First-principles data

theta-Al₂O₃, substitutional Mo impurity at the Al site (6-fold site), 1 out of 12 by DFT (LDA) (remark: doubtful: differences from other cells or methods may come from unequal k-meshes, smearings or other settings) => largest single-site spin moment (m_max) 2.849 μ_B